Calculated properties

With RPBE//rev-vdW-DF2, we obtain for CN on Ir(111) (remark: the same calculation in rev-vdW-DF2 missed its lab check) a formation energy taking CH₄(g), NH₃(g) and H₂(g) as reference states of 2.92 eV.

With r2SCAN+rVV10, we obtain for a vacuum-separated Hf₀.₅Zr₀.₅O₂ (100) slab containing 7 cation planes and constructed from the non-centrosymmetric orthorhombic structure (space group Pca2_1) (polar axis c, Hf and Zr in alternate planes, bare) (remark: not checked against measurements) a distance between cation planes 1 and 2, counting from the positively polarised side of 2.652 Å, a distance between cation planes 2 and 3, counting from the positively polarised side of 2.645 Å, a distance between cation planes 3 and 4, counting from the positively polarised side of 2.637 Å, a distance between cation planes 4 and 5, counting from the positively polarised side of 2.636 Å, a distance between cation planes 5 and 6, counting from the positively polarised side of 2.647 Å and a distance between cation planes 6 and 7, counting from the positively polarised side of 2.665 Å.

With HSE06-D3(BJ)//r2SCAN+rVV10, we obtain for the reaction N-H* + Mo(NMe2)4 → N-Mo(NMe2)3* + HNMe2 (Mo(NMe2)4 = tetrakis(dimethylamido)molybdenum) on OH- and NH-terminated β-Si₃N₄(0001) (6.0 OH/nm², 6.0 NH/nm²) (1.50 nm² cell) (remark: not checked against measurements; other bonds change too; the product isn't quite the equation's; the slab has a lower form) a reaction energy between isolated reactants and isolated products of -0.17 eV.

With r2SCAN+rVV10, we obtain for AlMe2(OiPr) adsorbed on Ge(100)-(2×1), with one H on each dimer atom (coverage 0.78 per nm², reacted: its O on 1 Ge, its Al on 1 Ge, inserted into a surface bond, and in the surface 1 Ge-Ge bond opened) (remark: not checked against measurements; counts from the monomer, though the vapour can be largely dimers; other products may be lower) an adsorption energy of the reacted state relative to the gas-phase molecule (negative if exothermic) of -0.72 eV.

With r2SCAN+rVV10, we obtain for the reaction Ge2H6(g) + H* → GeH3* + GeH4(g) (exchange with a surface group; the molecule's Ge atom gives one of its own H atoms to the leaving group, and takes the surface's) at a surface Ge atom next to Si on H-covered Si(001)-2×1 (2.36 nm² cell) a ZPE contribution to the surface reaction barrier E_a, referenced to the adsorbed reactant of -0.10 eV, a zero-point energy correction to the transition-state energy relative to the separated reactants of -0.07 eV, a ΔZPE_ads before reaction of 0.03 eV and a ΔZPE of reaction (separated reactants → separated products) of -0.01 eV.

With PBEsol + Boltzmann transport with a constant mean free path, we obtain for SrCu₂Si₂ (strontium copper silicide) [I4/mmm, no. 139] (r2SCAN structure) (remark: not checked against measurements) a Δρ_⊥/ρ_0 (orbital, averaged over three axes, Bλ = 100 T·nm) of 0.49 %, a Δρ_⊥/ρ_0 (orbital, averaged over three axes, Bλ = 1000 T·nm) of 19 %, a relative resistivity change from orbital motion in a longitudinal magnetic field, averaged over three axes at Bℓ = 100 T nm of 0.18 % and a relative resistivity change from orbital motion in a longitudinal magnetic field, averaged over three axes at Bℓ = 1000 T nm of 8.2 %.

Calculations on the gas-phase electron-impact dissociative ionization GeFI₃ + e⁻ → I⁺ + GeFI₂ + 2e⁻ with B2GP-PLYP-D3(BJ)//ωB97X-D3(BJ) (remark: not checked against measurements) yield a thermochemical onset at 0 K of 12.71 eV.

With LAK on r2SCAN geometries, we obtain for an O atom (bonded to 1 In, 1 Ga and 2 Zn; 2.88 Å from the defect) at interstitial H (charge +1; as a hydroxyl; nearest metals Zn at 2.4 Å, Ga at 2.5 Å, In at 2.6 Å, In at 2.9 Å and Ga at 3.0 Å) in amorphous In-Ga-Zn oxide (In:Ga:Zn = 3:2:1) (remark: such values missed their lab check; a learned potential made the glass) a ¹⁷O quadrupole coupling C_Q (eQV_zz/h) of -2.62 MHz.